Simulation summary

## dried amorphous SiO<sub>2</sub> surface with strained, exposed Si and a free OH density of 1.4 nm⁻², intact adsorbed (2,4-dimethylpentadienyl)(ethylcyclopentadienyl)ruthenium, areal coverage of 0.69 per square nanometer
r2SCAN on r2SCAN+rVV10 geometries results
remark: one small patch, and a learned potential made the glass; the surface is metastable, as it has a lower form
adsorbate-induced vacuum level shift relative to the adsorbate-free surface: -1.99 eV